| crystal | symmetry | system | theory | remark | result | lab value |
|---|---|---|---|---|---|---|
| CoNi(11-20) slab | P-6m2 | 4.9 Å thick | BEEF-vdW | - | net spin moment 1.27 μB/atom | - |
| CoB | Cmcm | - | GGA-PBEsol | - | lattice parameter a 2.812 Å; cell parameter along the b axis 7.138 Å; unit cell dimension c 3.021 Å; calculated density 7.637 g/cm³; ⟨dNN⟩ 1.947 Å; average bond length from Co to its 7 closest atoms 2.093 Å | CoB (orthorhombic, Pnma): density 7.25 g/cm³ |
| Ba2Sr6Au(111) slab | Fm-3m | 21.1 Å thick | r²SCAN | - | ⟨dNN⟩ 3.354 Å; vertical distance between the film's topmost and bottommost nuclei 17.74 Å; closest atom–atom distance 3.055 Å | - |
| WPt4 | C2/m | Ni(Pt), on 1 of 24 sublattice sites | PET-OMat-S (machine-learned potential) | - | substitution energy 0.11 eV | - |
| Ta3V3O13 | Cm | - | HSE | - | theoretical largest Eg near the Fermi energy 1.955 eV; theoretical HOMO-LUMO energy gap ΔEHL 1.955 eV; largest atomic spin magnetic moment 1.599 Bohr magnetons | - |
| Hf2V3Rh | R-3m | - | GGA-PBEsol | doubtful: the average over energy may be far from the value at the Fermi level itself, and can even change the other way | electronic density of states near the Fermi level (within about 0.4 eV) 0.906 states/eV per atom | - |
| BaNb2O6(100) slab | Pbam | 12.1 Å thick | HSE | - | electron affinity (EA) 3.06 eV | - |
| Sc5Si3 | P63/mcm | Ca substituting for Sc (8-fold site), 1 in 30 | r²SCAN | - | substitution energy 1.23 eV | - |
| TiNiSi | P-62m | (10-10) surface, 5.2 Å film | HSE | - | work function Φ 3.50 eV | - |
| M'-type GdTaO4 | - | - | r²SCAN | - | largest atomic spin magnetic moment 6.752 Bohr magnetons | - |
| CaCo4In6(001) slab | I-42m | 9.5 Å thick | GGA-PBEsol | - | surface formation energy 1.41 J/m2 | - |
| MoMnCo2 | P4/mmm | Zn(Mn), on 1 of 8 sublattice sites | PBEsol+DMFT | - | largest paramagnetic-state d-shell local moment at long times 0.915 Bohr magnetons; maximum equal-time d-shell moment 2.187 Bohr magnetons | - |
| Ba5Mg4In4(101) slab | C2/m | 14.1 Å thick | HSE | doubtful: it includes the strain energy of another functional's geometry | surface formation energy 0.54 J/m2 | - |
| CoNi2Cu2 | P-3m1 | - | GGA-PBEsol | without LO-TO splitting | highest Γ-point phonon frequency 292 cm⁻¹ | - |
| ScRh6As4 | P-6m2 | neutral As vacancy (9-fold site), 33-atom cell | MS1 | doubtful: the average over energy may be far from the value at the Fermi level itself, and can even change the other way | electronic density of states near the Fermi level (within about 0.4 eV) 0.498 states/eV per atom | - |
| WMoSSe3 | P21/m | sheet, 1 layer | HSE06@PBE | - | theoretical min. direct gap 2.067 eV | - |